[r²SCAN] Ru3Ag deposited on amorphous ZrO2 (remark: a learned potential made the glass): work function of the parted electrode = 4.177 eV, unrelaxed work of separation = 1.110 J/m²